Simulation summary

| compound | symmetry | functional | formation energy per atom [eV/atom] |
|---|---|---|---|
| YB$_3$C$_3$ | Pm$\bar{3}$n | DFT (r2SCAN) | -0.11 |
| TaIr | Pmma | r²SCAN+rVV10 | -0.64 |
| YNiRuIrPdZn | Pm | DFT (r2SCAN) | -0.34 |
| Y$_2$PtSe$_4$ | P2$_1$/c | r²SCAN+rVV10 | -1.47 |
| LaAg$_3$Sb$_2$ | P4/nmm | r²SCAN+rVV10 | -0.55 |
| Sc$_7$N | P6$_3$/mmc | DFT (r2SCAN) | -0.52 |
| CaBi$_2$SiO$_6$ | P4$_2$/mcm | DFT (r2SCAN) | -2.13 |
| LaV$_3$O$_6$ | Cmcm | r²SCAN+U | -2.83 |